Task: estimate the AMSET without the carriers' screening of phonons (r²SCAN's bands fitted to HSE06's, with spin-orbit coupling) result for LiMoO2 in P-1, #2.
Answer: share of polar phonons in the pure crystal's scattering of electrons at 900 K 96 %, ratio of the best axis's peak power factor with electrons at 900 K by AMSET to the worst axis's at that doping 126.4, peak power factor with electrons at 900 K by AMSET along the best axis 41.0 μW/(cm K²), conductivity with 10¹⁹ electrons per cm³ at 900 K by AMSET 6 S/cm and mobility with 10¹⁹ electrons per cm³ at 900 K by AMSET 4 cm²/(V s)

Q: What does AMSET without the carriers' screening of phonons (r²SCAN's bands fitted to HSE06's, with spin-orbit coupling) give for SnGeTe2 in Cm, #8 (temperature: 900, bands: hse06, carriers: electrons, doping: 19)?
A: The share of polar phonons in the pure crystal's scattering of electrons at 900 K is 70 %, the rate at which polar phonons scatter electrons in the pure crystal at 900 K is 57.3 per ps, the conductivity with 10¹⁹ electrons per cm³ at 900 K by AMSET is 165 S/cm and the Seebeck coefficient with 10¹⁹ electrons per cm³ at 900 K by AMSET is -346 μV/K.

Task: estimate the AMSET without the carriers' screening of phonons (r²SCAN's bands fitted to HSE06's, with spin-orbit coupling) result for Sr4Cu2O7 in P21/c.
Answer: share of polar phonons in the pure crystal's scattering of electrons at 900 K 98 %, ratio of the best axis's peak power factor with electrons at 900 K by AMSET to the worst axis's at that doping 2.7, peak power factor with electrons at 900 K by AMSET along the best axis 0.9 μW/(cm K²), conductivity with 10¹⁹ electrons per cm³ at 900 K by AMSET 0.00 S/cm and mobility with 10¹⁹ electrons per cm³ at 900 K by AMSET 0.0 cm²/(V s)